Simulation summary

We ran HSE06-D3(BJ)//r2SCAN+rVV10 with a ωB97M-V cluster correction on the etch step (*Ge)(*GeH)GeF2 + HF(g) + HF(g) → (*GeH)GeF3 + *GeH + HF(g) (HF breaking the Ge-Ge back bond, with a second HF as the proton's relay; once the site has reacted with 1 HF) on (110) surface of germanium with every outermost atom terminated by a single hydrogen atom (cell area 1.36 nm²) (remark: r2SCAN+rVV10 missed its lab check on barriers; a higher saddle may lie on the way; the relay never takes the proton) and found that its activation energy from the adsorbed state is 1.93 eV, its transition-state energy relative to the separated reactants is 1.19 eV and its reverse activation energy from an intermediate is 2.11 eV.
We ran RPBE//r2SCAN+rVV10 on the etch step (*N)2(*NH)Si(NH2) + HCl(g) → (*N)2(*NH)SiCl + NH3(g) (HCl replacing NH2) on amorphous Si3N4 with NH2 and NH surface densities of 4.3 and 4.3 nm⁻² (Si center with Si-N distances of 1.71, 1.71, 1.81 and 1.85 Å before reaction, 1.71 Å bond cleaved, 1.16 nm² simulation cell) (remark: r2SCAN+rVV10 missed its lab check on barriers; a higher saddle may lie on the way; a proton is already shared or passed in the adsorbed state; its edge-sharing tetrahedra may be unusually reactive; one patch of a glass that a learned potential made; one site of one small amorphous model; the saddle covers only a later part of the step; the surface is metastable, as it has a lower form) and found that its activation energy from the adsorbed state is 1.63 eV.
We ran ωB97M-V//r2SCAN+rVV10 with a CCSD(T) cluster correction on the reaction O-H* + O-SnCl3* → (O)2SnCl2* + HCl (later ligand exchange; following O-H* + SnCl4 → O-SnCl3* + HCl; the grafted Sn is bonded to one O and one OH of the surface) on a-SiO2 with 4.1 OH/nm² (1.45 nm² supercell) (remark: r2SCAN+rVV10 missed its lab check on barriers; one patch of a glass that a learned potential made) and found that its activation energy is 1.01 eV, its ΔE‡_rev (adsorbed products) is 0.53 eV and its effective energy barrier including the desorption step (largest climb from any state to any later state) is 1.01 eV.
When the etch step (*Si)2(*SiH)SnH + H(g) → (*Si)(*SiH)SnH2 + *Si• (H• breaking the Sn-Si back bond, from the Sn side; Sn in place of the reacting Si atom) on Si(100)-(2×1), with one H on each dimer atom (1.18 nm² cell) is calculated with r2SCAN+rVV10 (remark: this method missed its lab check on barriers; for an etchant aimed at that atom, though a free one may go elsewhere; no saddle was found; semilocal DFT tends to lower or remove radicals' barriers), the reaction barrier relative to the initial structure of the pathway is 0.00 eV.